Computed values

r2SCAN predicts that cubic YCu$_2$Lu intermetallic in Fm$\bar{3}$m, no. 225 has a mean atomic volume of 20 A^3/atom.

EAM (force field) gives monoclinic FeCo$_2$Ni intermetallic in P2/m, no. 10 an incompressibility of 164 GPa.